Computed values

RPBE gives isolated Al(ads) on biaxially strained Ta(110) (ε = −1.5%, compressive) (remark: the same calculation in r2SCAN+rVV10 missed its lab check on metal adatoms) an adsorption energy relative to the free atom (negative = bound) of -3.333 eV. r²SCAN+rVV10 gives isolated W(ads) on biaxially strained Cu(111) (ε = −3%, compressive) (remark: this method missed its lab check on metal adatoms) an adsorption energy relative to the free atom (negative = bound) of -3.127 eV.